Simulation summary

## GaN(0001) with 75% of the surface Ga atoms terminated by OH and 25% by H2O, after replacement of 2.9 OH/nm² with F, reaction OH(surface) + 1/2 F2(g) → F(surface) + 1/2 O2(g) + 1/2 H2(g), cell area 1.05 nm²
HSE06//r2SCAN+rVV10 results
remark: not checked against measurements; the polar slab has an unscreened field; the starting surface has a lower form
mean reaction energy (from zero up to this coverage): -0.66 eV

## amorphous oxide of In and Zn in the atomic ratio 1:1, Zn atom (bonded to 4 O at 1.95 to 2.02 Å), quenched structure 2, no defects
LAK on r2SCAN geometries results
remark: such values missed their lab check; a learned potential made the glass; the sign means little, as η is near 1
quadrupole coupling C_Q of ⁶⁷Zn: -14.6 MHz

## H-covered Si(001)-2×1, strained by −3.0% in its plane, neutral Sn atom on Si's site, 2.22 nm² cell
r2SCAN+rVV10 results
mean length of the Sn atom's bonds to the host (in the top atomic layer): 2.56 Å
mean length of the Sn atom's bonds to the host (in the second atomic layer): 2.54 Å
mean length of the Sn atom's bonds to the host (in the third atomic layer (between the dimer rows)): 2.52 Å
mean length of the Sn atom's bonds to the host (in the third atomic layer (under a dimer row)): 2.52 Å
mean length of the Sn atom's bonds to the host (in the fourth atomic layer (between the dimer rows)): 2.52 Å
mean length of the Sn atom's bonds to the host (in the fourth atomic layer (under a dimer row)): 2.49 Å

## acac loss from adsorbed AlH(acac), giving AlH* + acac*, on Rh(111), acac: acetylacetonate
harmonic transition-state theory on rev-vdW-DF2 results
remark: this method missed its lab check on barriers
log10 of the forward rate constant in s⁻¹ (200 °C): -5.9
log10 of the forward rate constant in s⁻¹ (300 °C): -2.9
log10 of the forward rate constant in s⁻¹ (400 °C): -0.8
log10 of the backward rate constant in s⁻¹ (300 °C, per site at unit coverages): 10.6

## a-Al2O3 (7.2 OH/nm²), reaction Mo(cht)(CO)3 → Mo(cht)(CO)2* + CO (Mo(cht)(CO)3 = tricarbonyl(cycloheptatriene)molybdenum) at a full inhibitor layer of acetic acid (bound by AcOH + OH* → C2H3O2* + H2O; 5.4 per nm²), less one molecule per cell,, supercell area of 1.11 nm²
r2SCAN+rVV10 results
remark: not checked against measurements; a spectator ligand has slipped on or left its metal; one patch of a glass that a learned potential made; the reference layer relaxed to a lower form; the slab has a lower form
transition-state energy (relative to the separated reactants): 1.72 eV
activation barrier (from the adsorbed state): 2.60 eV
shift of the transition-state energy by the inhibitor (inhibited less uninhibited surface, each at its best site): 1.53 eV
reaction energy (from the separated reactants to the adsorbed products): 1.70 eV
reaction energy (from the separated reactants to the separated products): 1.63 eV

## NH3* → NH2* + H* on Mo(110) precovered with 7.1 F/nm², A = 1.12 nm²
optB88-vdW//rev-vdW-DF2 results
remark: the same calculation in rev-vdW-DF2 missed its lab check on clean surfaces' barriers; the barrier may be too high, as the path starts above the reactants' lowest state; the layer rearranges into a higher form than its reference, and a lower one may exist
activation barrier from the adsorbed reactant: 1.08 eV
reverse activation barrier from the separately adsorbed products: 1.37 eV
energy of the transition state less that on the clean surface, both relative to the gas: 0.27 eV

## vacant O site near the interface of orthorhombic-phase Hf0.5Zr0.5O2(100) on amorphous SiO2, 0.3 Å into the orthorhombic Hf0.5Zr0.5O2 from interface 1, at a site bonded to 1 Hf + 1 Si + 1 Zr
HSE06 results
remark: one site in one model; this method missed its lab check; includes rebonding
mass-weighted displacement ΔQ between the charge states (+2/0): 13.4 amu^½ Å

## a 2-atom Mo cluster on 4H-SiC(0001), with one H on each top Si atom, lowest form found, including any reaction with the surface
HSE06+D3(BJ)//r2SCAN+rVV10 results
remark: the same calculation in r2SCAN+rVV10 missed its lab check; it reacts with the surface, and a lower structure may well be missing
binding energy per atom against free atoms (positive if bound): 2.73 eV